Simulation summary

formula; system; functional; remark; Ea for desorption of the gaseous product (Arrhenius, 250 °C) [eV]; log10 of the rate coefficient for desorption of the gaseous product in s⁻¹ at 250 °C
amorphous SiO2 with 4.1×10¹⁴ OH/cm²; reaction O-H* + MoO2Br2 → O-MoO2Br* + HBr, at a gas pressure of 10 Pa, in a 1.45 nm² simulation cell; transition-state theory on optB88-vdW//r²SCAN+rVV10; "not checked against measurements; one patch of a glass that a learned potential made; the slab has a lower form"; 0.31; 11.9